DFT results

ωB97M-V//ωB97X-D3(BJ) gives gaseous Zr(tBu)Cl3 (name: (tert-butyl)trichlorozirconium) (remark: not checked against measurements) a vertical IE of 8.90 eV, an AIE of 8.13 eV, a vertical electron affinity of 0.68 eV, an adiabatic EA of 1.24 eV and a vertical detachment energy (VDE) of the anion of 1.75 eV.
r²SCAN+rVV10//rev-vdW-DF2 gives an adlayer of CHC on Sc/Si-terminated ScSi(010) (axes c < a < b) (1.16 nm² cell) (remark: not checked against measurements) an average formation energy per adsorbate at a coverage of 0.9 nm⁻², relative to gas-phase CH4 and H2 of 3.29 eV, an average formation energy per adsorbate at a coverage of 1.7 nm⁻², relative to gas-phase CH4 and H2 of 3.24 eV, an average formation energy per adsorbate at a coverage of 2.6 nm⁻², relative to gas-phase CH4 and H2 of 3.41 eV, an average formation energy per adsorbate at a coverage of 4.3 nm⁻², relative to gas-phase CH4 and H2 of 3.58 eV, an average formation energy per adsorbate at a coverage of 5.2 nm⁻², relative to gas-phase CH4 and H2 of 3.64 eV and an average formation energy per adsorbate at a coverage of 6.0 nm⁻², relative to gas-phase CH4 and H2 of 3.69 eV.
B2GP-PLYP-D3(BJ)//ωB97X-D3(BJ) gives gas-phase negative ion formation via e⁻ + ZrH2 → ZrH + H⁻ (remark: not checked against measurements; a ground state's spin is unsure) a thermochemical reaction threshold ΔE(0 K) of 2.48 eV.
CCSD(T) with measured sublimation enthalpies and rev-vdW-DF2's formation energy of the solid gives the reaction TiBr4(g) + 7/3 Al(CH3)2Cl(g) + 7/2 H2(g) → TiAl(s) + 4/3 AlBr3(g) + 14/3 CH4(g) + 7/3 HCl(g) an enthalpy change of the reaction at 298 K of -0.52 eV.